trigonal MgIn2As2Se2S2 (space group No. 164) by r2SCAN+rVV10 => net spin moment 0.00 μ_B/atom
cubic Ba2TiNbO6(110) (space group No. 225) by r²SCAN => specific surface energy 1.45 J m-2
tetragonal CeMgSbN (space group No. 129) by r²SCAN => ρ 5.80 g/cm3, E_hull (compound itself excluded from the hull) 46 meV per atom, cohesive energy (E_coh) 4.38 eV per atom
NiO(OH) (space group Pnma) by r2SCAN+U => net spin moment 0.25 μ_B/atom
Y3SbTe6 (space group C2/m) by r2SCAN+rVV10 => minimum optical phonon frequency at q = 0 50 1/cm, maximum zone-center phonon frequency with LO-TO splitting 194 1/cm, mean polar phonon frequency 87 1/cm
orthorhombic BaPbS3(112) (space group No. 62) by r²SCAN (remark: perhaps lowered by a distortion) => specific surface energy 0.15 J m-2
monoclinic K3LiGeO4 (space group No. 14) by r²SCAN => formation energy -1.92 eV per atom
CdSbP (space group P41212), (001) surface by r²SCAN => ionization energy 4.48 eV
orthorhombic HgGa2SiP4 (space group No. 31) by HSE06 => calculated energy band gap 2.08 eV
rhombohedral GeSi (space group No. 166) by r²SCAN => formation energy 0.01 eV per atom
monoclinic Fe2GaAs2 (space group No. 6), double counting: fixed, bands: r2scan, kelvin: 600, wavelength: 5000 by r2SCAN+DMFT at 600 K with no U on the anions and a fixed double counting, paramagnetic, from the conductivity under 0.5 eV => effective plasma frequency ωp from the DMFT optical spectral weight below 0.5 eV 3.44 eV
orthorhombic KHI2 (space group No. 58) by r2SCANh => static relative permittivity 10.3